- a parallel bilayer of MoSe2 on WSe2 in AbA CaC stacking, sites lettered from the bottom, anions in capitals, strained to a common lattice, in an applied vertical field D/ε0, positive upward, atoms held fixed: LDA (remark: not checked against measurements) stacking energy relative to AbA BcB in an external electric field of -2 V/nm 3.11 meV per unit cell, stacking energy relative to AbA BcB in an external electric field of -1 V/nm 2.42 meV per unit cell, stacking energy relative to AbA BcB in an external electric field of -0.4 V/nm 2.01 meV per unit cell, stacking energy relative to AbA BcB in an external electric field of 0 V/nm 1.74 meV per unit cell, stacking energy relative to AbA BcB in an external electric field of 0.4 V/nm 1.46 meV per unit cell, stacking energy relative to AbA BcB in an external electric field of 1 V/nm 1.05 meV per unit cell